{"compound": "gas-phase dissociative electron attachment e⁻ + GeH3Ph → GeH2Ph + H⁻", "method": "PBE0-D3(BJ)//ωB97X-D3(BJ)", "remark": "not checked against measurements", "thermochemical threshold at 0 K [eV]": 2.78}
{"compound": "α-TeO2", "space_group": "P4_12_12", "system": "substitutional Al on the Te site", "method": "r2SCAN with HSE06 band edges", "remark": "a further charge may be stable", "highest stable defect charge state [e]": -1, "lowest thermodynamically stable charge state [e]": -3}
{"compound": "β-Si3N4(0001) with 6.0 OH/nm² and 6.0 NH/nm²", "system": "MoO2Cl2 adsorbed on a full inhibitor layer of (dimethylamino)trimethylsilane (bound by SiMe3(NMe2) + H* → SiC3H9* + C2H7N; 2.0 per nm²), 1.50 nm² cell, gas at 10 Pa", "method": "transition-state theory on r2SCAN+rVV10", "remark": "not checked against measurements; the slab has a lower form; with estimated vibrations", "common logarithm of the fraction of sites occupied by the intact molecule at equilibrium at 400 °C, disregarding reactions": -10.3}
{"compound": "a-InGaZnO4 at a low density of 4.75 g/cm³", "system": "Zn atom (bonded to 3 O at 1.87 to 1.91 Å), defect-free, quenched sample 2", "method": "LAK on r2SCAN geometries", "remark": "such values missed their lab check; a learned potential made the glass", "⁶⁷Zn C_Q [MHz]": 56.6}
{"compound": "4H-SiC", "space_group": "P6_3mc", "system": "substitutional In on the Si site, 4H polytype, hexagonal (h) Si site, charge -1, no free-carrier scattering, 1e20 defects/cm³", "method": "HSE06 (partly with r2SCAN force constants) + T-matrix and Boltzmann transport", "remark": "the same calculation in r2SCAN missed its lab check on dopants that give free carriers; the defect's scattering is probably a little low; from a small supercell, whose images affect the defect strongly", "in-plane (⊥ c) lattice thermal conductivity at 300 K [W/mK]": 182, "lattice thermal conductivity along the c axis at 300 K [W/mK]": 158}
{"compound": "an O vacancy holding one H in amorphous In-Ga oxide (In:Ga = 3:1)", "method": "HSE06 (relaxed in HSE06)", "remark": "a learned potential made the glass; not checked against measurements; leaves out levels buried in the valence band; some of its traps are shallow in r2SCAN, and may ionise in a larger cell", "site-to-site standard deviation of the filled Kohn-Sham defect level, q = -1 [eV]": 0.33}
{"compound": "hydroxylated (001) surface of monoclinic HfO2 with 7.6 bridging OH groups per nm²", "system": "surface O atom (bonded to 2 Hf, and to Hf of the adsorbate; 0.6 Å below the adsorbate-free surface's top heavy atom; one of 2 alike) beside the adsorbed product of the step O-H* + Hf(NEtMe)4 → O-Hf(NEtMe)3* + HNEtMe, coverage 0.95 per nm²", "method": "r2SCAN ΔSCF on r2SCAN+rVV10 geometries", "remark": "its lab check passed, but had no case like this; the product may have lower forms", "EB(O 1s) (adsorbate-free surface E_vac = 0, calibrated to one experimental line) [eV]": 534.84, "ΔEB(O 1s) relative to the substrate line [eV]": -0.46, "ΔBE_initial(O 1s) vs. substrate peak [eV]": -0.46, "screening component of the substrate-referenced oxygen 1s binding-energy shift [eV]": 0.00}
{"compound": "BN", "space_group": "F-43m", "system": "substitutional Si on the B site, charge +1", "method": "DFT-HSE06", "Si self-force constant (same in all directions) [eV/Å²]": 49.5}